{"compound": "polar Pca2₁ Hf0.5Zr0.5O2 with cation-site Ga and anion-site F fractions of 3.12% and 1.56% respectively", "system": "zero external stress, single Zr16Hf15GaO63F SQS cell, concerted ferroelectric switching via tetragonal geometry", "method": "r²SCAN+rVV10", "remark": "this method missed its lab check; real films switch at far lower fields", "intrinsic coercive field from max. dE/dP along the path, forward switching [MV/cm]": 13.2, "intrinsic coercive field from max. dE/dP along the path, backward switching [MV/cm]": 11.1}
{"compound": "CH3OH adsorbed on Mo/N-terminated β-Mo2N(001)", "method": "r²SCAN+rVV10//rev-vdW-DF2", "remark": "the same calculation in rev-vdW-DF2 missed its lab check on binding energies", "G_ads (harmonic), 10 Pa, 200 °C [eV]": 0.10, "G_ads (harmonic), 10 Pa, 300 °C [eV]": 0.34, "G_ads (harmonic), 10 Pa, 400 °C [eV]": 0.57}
{"compound": "low-density amorphous structure of InGaZnO4 at 5.24 grams per cubic centimetre", "system": "Ga atom (bonded to 5 O; 2.37 Å from the defect) at interstitial H (charge -1; as a hydroxyl; nearest metals Ga at 2.4 Å, Zn at 2.5 Å, Ga at 3.1 Å, Ga at 3.6 Å and Zn at 3.6 Å)", "method": "r2SCAN", "remark": "such values missed their lab check; a learned potential made the glass; it may ionize in a larger cell; metals trap two of the electrons, and in HSE06 such forms are almost never as stable as charge +1; includes a lasting rearrangement of the glass; the sign means little, as η is near 1", "⁷¹Ga quadrupolar coupling constant C_Q [MHz]": 10.5, "asymmetry parameter of the nuclear quadrupole interaction": 0.90}
{"compound": "gaseous SiI2", "method": "ωB97M-V//PBE0-D3(BJ)", "ground-state spin multiplicity": 1}
{"compound": "chlorine-passivated silicon (001) 2×1 surface having SB steps with rebonded edge atoms", "system": "reaction SiH2(g) + Cl* → SiH2Cl* (insertion in a surface bond) at a surface Si atom that is rebonded to a step, A = 4.73 nm² per surface cell", "method": "RPBE//r²SCAN+rVV10", "remark": "not checked against measurements; a higher saddle may lie on the way; other bonds change too; the product isn't quite the equation's", "backward reaction barrier [eV]": 0.72}
{"compound": "gas-phase reaction SnCl4 + NH3 → SnCl3(NH2) + HCl", "method": "PBE0-D3(BJ)", "remark": "not checked against measurements; the saddle lies below the separated products; the barrier from the reactants' complex may be much higher", "single-step enthalpy barrier at 298 K from separated reactants [kJ mol⁻¹]": 50.5, "ΔS^‡ of the elementary step at 298 K and 1 bar, vs. separated reactants [J/(mol K)]": -132}
{"compound": "amorphous indium gallium zinc oxide with an atomic ratio of In:Ga:Zn = 5:1:3", "system": "O atom (neighbours In at 2.04 Å (which has 5 O), In at 2.04 Å (5 O), In at 2.13 Å (6 O); 2.35 Å from the defect) at an O vacancy (charge +2; the missing O was bonded to 3 In and 1 Zn; nearest metals In at 2.3 Å, In at 2.7 Å, Zn at 2.7 Å, In at 2.8 Å and In at 3.4 Å), spectral broadening 1 eV, measured ZnO peak used as the energy calibration standard", "method": "r²SCAN with a full core hole", "remark": "such values missed their lab check; a learned potential made the glass; includes a lasting rearrangement of the glass", "oxygen K-edge photoabsorption onset (defined by σ reaching 0.25 Mb) [eV]": 531.20, "center of mass of the O K-edge XAS spectrum between 528 and 548 eV [eV]": 538.59, "oxygen K-edge absorption peak energy (1st of 3 peaks) [eV]": 533.4, "energy of the 2nd of 3 maxima in the oxygen K-edge X-ray absorption spectrum [eV]": 538.9, "O K-edge XAS peak energy E_peak (3rd of 3) [eV]": 545.5}
{"compound": "amorphous indium gallium zinc oxide with an atomic ratio of In:Ga:Zn = 1:3:6", "system": "O atom (of a hydroxyl; neighbours Ga at 1.89 Å (which has 4 O), Zn at 2.06 Å (4 O); H at 0.965 Å; 0.97 Å from the defect) at interstitial H (charge +1; as a hydroxyl; nearest metals Ga at 2.4 Å, Zn at 2.6 Å, Zn at 2.7 Å, Zn at 2.8 Å and Ga at 3.2 Å), spectral broadening 1 eV, measured ZnO peak used as the energy calibration standard", "method": "LAK with a full core hole on r²SCAN geometries", "remark": "not checked against measurements; a learned potential made the glass", "absolute height of the 1st of 4 peaks in the oxygen K-edge absorption spectrum [Mb]": 0.96, "absolute height of the 2nd of 4 peaks in the oxygen K-edge absorption spectrum [Mb]": 1.03, "O K-edge XANES intensity at the top of peak 3 of 4 (as a cross section) [Mb]": 0.64, "O K-edge absorption cross section at the 4th of 4 peaks [Mb]": 0.44}
{"compound": "wurtzite AlN alloyed with Ga and Gd at 12.5% and 12.5% of the cation sites, respectively", "system": "fully relaxed, single Al36Ga6Gd6N48 SQS, single domain", "method": "PBEsol", "remark": "the same calculation in r2SCAN+rVV10 missed its lab check", "piezoelectric strain coefficient d33 [pm/V]": 8.3, "piezoelectric strain coefficient d31 [pm/V]": -3.7, "piezoelectric strain coefficient d15 [pm/V]": -4.8, "film piezoelectric modulus d33,f under substrate clamping, along c [pm/V]": 5.44}
{"compound": "the aqueous cleavage of the Si-N bond of Si(OSiH3)(NH2)2-NHSiH3 (a cluster model of silicon oxynitride) by acid hydrolysis with H3O⁺", "system": "3 further explicit waters, etchant at 1 mol/L, associative path", "method": "PBE0-D3(BJ)/SMD//B3LYP-D4", "remark": "this method missed its lab check", "ΔG_IM4 relative to the sum of the isolated reactants (adduct, T = 25 °C) [kJ mol⁻¹]": -30.1, "relative Gibbs free energy of TS5 (3 H transfers, 25 °C, separated reactants = 0) [kJ mol⁻¹]": -16.3, "ΔG of the fifth intermediate (adduct) vs. separated reactants at 25 °C [kJ mol⁻¹]": -70.1, "TS6 Gibbs energy vs. free reactants (Si-N bond rupture, 25 °C) [kJ mol⁻¹]": -48.5, "product-complex free energy at 25 °C, referenced to the free reactants [kJ mol⁻¹]": -94.8}
{"compound": "C11b MoSi2(110) / one sheet of h-BN / C11b MoSi2(110) junction", "system": "listed from the bottom up, matched at 1:3:1 surface cells, strained by up to 2.2%, close-packed rows parallel, taking the sheet's zigzag rows", "method": "r²SCAN + Landauer transport", "remark": "this method missed its lab check on sharp joins of pure metals; an idealized interface; sensitive to the cell, as the crystal has few channels", "RA product [fΩ m²]": 28.0, "average reflection probability R [%]": 76.3, "area-normalized Landauer conductance [×10¹⁵ S/m²]": 0.02723}
{"compound": "gas-phase ion-pair formation e⁻ + Si(OH)3(OMe) → Si(OH)2(OMe)⁺ + OH⁻ + e⁻", "method": "PBE0-D3(BJ)//ωB97X-D3(BJ)", "remark": "not checked against measurements", "thermochemical threshold at 0 K [eV]": 10.62}
{"compound": "beta-Ga2O3", "space_group": "C2/m, No. 12", "system": "F substituting for O complexed with a missing Ga atom, charge -1, spin 1/2, on the Ga site with 4 O at a mean 1.84 Å and the O site with 3 Ga at a mean 1.91 Å, about Cs symmetry, nucleus: O with 2 Ga at 1.97 to 1.98 Å, with the most spin", "method": "r²SCAN on HSE06 geometries", "¹⁷O NQCC [MHz]": -13.7, "∫(ρ↑ − ρ↓) dV over the atom's Voronoi cell [electrons]": 0.886}
{"compound": "L12 Ag3In", "method": "LAK", "remark": "not checked against measurements", "ballistic conductance per unit area across the (001) plane [×10¹⁵ S/m²]": 0.790, "ballistic conductance per unit area across the (110) plane [×10¹⁵ S/m²]": 0.843, "ballistic conductance per unit area across the (111) plane [×10¹⁵ S/m²]": 0.832, "orientation-averaged ballistic conductance per unit area [×10¹⁵ S/m²]": 0.822}
{"compound": "gaseous CuHF", "system": "name: fluorohydridocopper", "method": "PBE0-D3(BJ)//ωB97X-D3(BJ)", "remark": "not checked against measurements", "vertical ionization potential [eV]": 11.98, "IP_ad (cation rearranges during geometry optimization) [eV]": 7.26, "vertical first electron affinity [eV]": 2.82, "adiabatic electron affinity (EA_a) [eV]": 2.86, "vertical electron detachment energy of the anion [eV]": 2.97}
{"compound": "gaseous ZrCl2(NH2)", "system": "name: amidodichlorozirconium", "method": "ωB97M-V//ωB97X-D3(BJ)", "Zr 4d weight in the excess-electron MO of the relaxed anion [%]": 59, "Zr 5s weight in the excess-electron MO of the relaxed anion [%]": 36, "RMS radius of the excess-electron orbital in the relaxed anion [Å]": 2.0}
{"compound": "otherwise chlorine-covered germanium (001)-(2×1) surface", "system": "reaction BH3(g) → BH2* + H* (dissociative adsorption) at the two atoms of one dimer (bare Ge and bare Ge), A = 2.56 nm² per surface cell", "method": "RPBE//r²SCAN+rVV10", "remark": "r2SCAN+rVV10 missed its lab check on barriers", "activation barrier relative to the adsorbed state [eV]": 0.18, "transition-state energy relative to the separated reactants [eV]": -0.60}
{"compound": "the gas-phase reaction ZnEt2(NMe3) → ZnEt2 + NMe3", "method": "ωB97M(2)//PBE0-D3(BJ)", "remark": "not checked against measurements", "bond-breaking enthalpy at 298 K [kJ mol⁻¹]": 44.3}
{"compound": "a-InGaO (In:Ga = 3:1)", "system": "O atom (bonded to 2 In and 1 Ga; 2.76 Å from the defect) at an O vacancy holding two H (charge +2; as one H on metal and a hydroxyl; the missing O was bonded to 1 In and 2 Ga; nearest metals Ga at 1.7 Å, Ga at 2.2 Å, In at 2.4 Å, In at 3.2 Å and Ga at 3.4 Å)", "method": "r2SCAN", "remark": "not checked against measurements; a learned potential made the glass; includes a lasting rearrangement of the glass; without the cell's charged background, about 0.2 eV higher per unit of positive charge; with the core hole its sign may differ", "O 1s binding energy shift without final-state effects, relative to the O average in the defect-free film [eV]": 0.15, "O 1s BE shift (initial state only, same atom, defective minus pristine) [eV]": 0.08}
{"compound": "wurtzite AlN alloyed with Mg and Ta at 25% and 12.5% of the cation sites, respectively", "system": "fully relaxed, single Al30Mg12Ta6N48 SQS", "method": "r²SCAN+rVV10", "static dielectric constant perpendicular to c at fixed strain": 8.86, "low-frequency dielectric constant for E ∥ c, clamped cell": 11.20}
{"compound": "methylated amorphous SiO2 as a model for SiOCH, with 2.8 Si–CH3 nm⁻² and 1.4 OH nm⁻²", "system": "reaction O-H* + AsH3 → O-AsH2* + H2, 10 Pa gas pressure, 1.45 nm² cell", "method": "transition-state theory on HSE06-D3(BJ)//r²SCAN+rVV10", "remark": "r2SCAN+rVV10 missed its lab check on sticking probabilities; one patch of a glass that a learned potential made; the slab may have a lower form", "Arrhenius activation energy referenced to the adsorbed state at 250 °C [eV]": 2.67, "log10 of the first-order rate constant for reaction of the adsorbed species, in s⁻¹, at 250 °C": -14.8, "log10 of the reverse rate constant in s⁻¹ at 250 °C": -9.5, "log10 of the reaction probability at 250 °C": -25.4}
{"compound": "gas-phase dissociation HNEt2 → NEt2 + H", "system": "parent molecule: diethylamine", "method": "B2GP-PLYP-D3(BJ)//ωB97X-D3(BJ)", "remark": "not checked against measurements", "BDE at 0 K [eV]": 3.87}
{"compound": "AlAs", "space_group": "F-43m", "system": "shifted antiphase boundary on (110), after sliding sideways from the ideal structure, repeated every 30 Å", "method": "r2SCAN", "remark": "not checked against measurements", "calculated reference band gap, defect-free bulk [eV]": 1.812}
{"compound": "amorphous indium gallium zinc oxide with an atomic ratio of In:Ga:Zn = 2:1:2", "system": "O atom (neighbours Ga at 1.87 Å (which has 4 O), Zn at 1.99 Å (4 O), In at 2.16 Å (6 O); 2.61 Å from the defect) at interstitial H (charge 0; as H on metal; nearest metals Zn at 1.7 Å, Zn at 2.8 Å, Ga at 2.9 Å, In at 3.2 Å and In at 3.3 Å)", "method": "r2SCAN", "remark": "a learned potential made the glass; the structure isn't a minimum in HSE06; this form is never the stable one in HSE06", "isotropic ¹⁷O hyperfine constant a_iso [MHz]": -29.8, "¹⁷O hyperfine principal value (smallest in magnitude) [MHz]": -15.6, "¹⁷O hyperfine principal value (intermediate in magnitude) [MHz]": -15.7, "¹⁷O hyperfine principal value (largest in magnitude) [MHz]": -58.2}